Computed values

Within PBEsol, Co5Ru2 [R-3m] is found to have a volume of 11 Å³/atom.
TiMo3Se5Te3 [Cm] (+1.5% biaxial strain in the (100) plane) was studied in r²SCAN+D3(BJ), where its volume equals 23 Å³/atom.
ZrPbAl2O6 [R3] (R3 ordering, 23% unlike pairs) was studied in PBEsol, where its volume equals 11 Å³/atom.
ScAsO3 [R3m] was studied in PBEsol0+SOC, where its volume equals 14 Å³/atom.
Within PBEsol, Ga2NiCo [P4/mmm] (P4/mmm ordering, 11% unlike pairs) is found to have a volume of 12 Å³/atom.
UV2 [Fd-3m] (+3% uniaxial strain along [001]) was studied in PBEsol+SOC, where its volume equals 16 Å³/atom.
Within PBEsol, MgHg2PbTe4 [R3m] is found to have a volume of 37 Å³/atom.
Within HSE06, AlCuNi [Imma] (P = 3 GPa) is found to have a volume of 12 Å³/atom.
CoIrSc2 [P4/mmm] (P4/mmm ordering, 33% unlike pairs) was studied in PBEsol, where its volume equals 15 Å³/atom.
Within HSE06, PdCu3Au3In5 [P3m1] is found to have a volume of 20 Å³/atom.
Within r2SCAN, Cu2Ta3 [I4/mmm] is found to have a volume of 16 Å³/atom.
Within PBEsol, FeTiAs [P-62m] is found to have a volume of 13 Å³/atom.
ZnCsP [P-6m2] (-1.6% strain applied along the [1-100] axis) was studied in r2SCAN, where its volume equals 28 Å³/atom.
IrBaSiO6 [P312] was studied in PBEsol (remark: doubtful), where its volume equals 14 Å³/atom.
PbLa [I41/amd] was studied in PET-OMat-S (machine-learned potential), where its volume equals 32 Å³/atom.
Ca3BaGe4O12 [Pm] (-1.2% isotropic strain within the (100) plane) was studied in PET-OMat-S (machine-learned potential), where its volume equals 11 Å³/atom.